DFT results

GaPd [Pm-3m, no. 221] | r²SCAN | crystallographic density Dx 10.03 g/cm^3 | ⟨dNN⟩ 2.665 Å | cell parameter a 3.078 Å | mean Ga–neighbor distance (8 nearest neighbors) 2.665 Å